Formula	Case	Method	Remark	Relative change in interlayer spacing from the bulk value for cation layers 1 and 2 (layer 1 at the positive face of the polarisation) [%]	Relative change in interlayer spacing from the bulk value for cation layers 2 and 3 (layer 1 at the positive face of the polarisation) [%]	Relative change in interlayer spacing from the bulk value for cation layers 3 and 4 (layer 1 at the positive face of the polarisation) [%]	Relative change in interlayer spacing from the bulk value for cation layers 4 and 5 (layer 1 at the positive face of the polarisation) [%]	Relative change in interlayer spacing from the bulk value for cation layers 5 and 6 (layer 1 at the positive face of the polarisation) [%]	Relative change in interlayer spacing from the bulk value for cation layers 6 and 7 (layer 1 at the positive face of the polarisation) [%]
a free-standing (011) film of 8 cation layers cut from polar orthorhombic (Pca21) Hf0.5Zr0.5O2	polar axis c, Hf and Zr in alternate planes, at +1.5% biaxial strain, bare	r2SCAN+rVV10	this method missed its lab check; it may have no barrier to the lower form; only metastable	-2.8	-1.1	-0.8	5.1	-5.6	12.1